Simulation summary

| compound | system | theory | remark | in-plane cation–anion polar displacement magnitude δ∥ at the film center [Å] | absolute out-of-plane polar displacement of the cations with respect to the anions at mid-film [Å] |
|---|---|---|---|---|---|
| a free-standing (210) film of 5 cation layers cut from antipolar orthorhombic (Pbca) ZrO2 | indexed on a 10.1 × 5.3 × 5.1 Å cell, bare | r2SCAN+rVV10 | not checked against measurements | 0.025 | 0.006 |